Computed values

| Compound | Symmetry | System | Functional | Remark | Result | expt. |
|---|---|---|---|---|---|---|
| Sn2SbNbO6 | P4/mmm | - | DFT (LDA) | - | electronic density of states near the Fermi level (within about 0.2 eV) 0.230 states/eV per atom | - |
| Zn2HgCdTe4 | R3m | - | Stillinger-Weber (force field) | - | G_Hill 18.80 GPa; Hill Young's modulus EH 49.93 GPa; single-crystal elastic constant C11 80.80 GPa; single-crystal elastic constant C12 37.33 GPa; single-crystal elastic constant C13 31.84 GPa; single-crystal elastic constant C33 72.51 GPa | - |
| Co2RhNiP2 | P-62m | at 15 GPa | CHGNet 0.3.0 (machine-learned potential) | doubtful: it relaxed to a cell whose proportions differ from the given one's by over 8% | mean atomic volume 10.9 Å^3/atom | - |
| Sn2GeSiO8 | Pm | - | SevenNet-0+D3(BJ) (machine-learned potential) | - | lowest ω_opt(Γ) (< 0 if imaginary) 115.1 cm-1 | - |
| Cu2Ni4Sr2P5 | I4/mmm | - | DFT (PBE) | - | ΔHf -0.62 eV atom⁻¹ | - |
| PdCoTe4 | P2/m | -0.8% equibiaxial strain in (001) | DFT (PBE) | - | electronic density of states near the Fermi level (within about 0.2 eV) 0.406 states/eV per atom | - |
| SnGeSe2 | Cmc2_1 | - | HSE06@PBE | - | computed E_gap 0.36 eV | - |
| Ti2IrCu | P4/mmm | - | PET-OMat-S (machine-learned potential) | without LO-TO splitting | highest Γ-point phonon frequency 306 cm-1 | - |
| rock-salt MgSe | Fm-3m | +1.5% uniaxial strain along [110], other dimensions held | DFT (PBEsol) | - | computed E_gap 1.40 eV | unstrained MgSe (zinc blende, F-43m): band gap 4.05 eV (300 K) |
| MgCdZn2O4 | Pm | - | DFT (PBE) | doubtful | direction-averaged hole mass mh (harmonic mean) 1.114 mₑ | - |
| Ca2ZrSnO6 | P4/mmm | - | rigid-ion Morse (force field) | - | lowest ω_opt(Γ) (< 0 if imaginary) -75.53 cm-1 | - |
| In4Te2SeS | P3m1 | uniaxial [11-20] strain of +1%, laterally clamped | PET-OMat-S+D3(BJ) (machine-learned potential) | - | energy relative to the unstrained structure 0.537 meV per atom; uniaxial stress (tension positive) 0.546 GPa | - |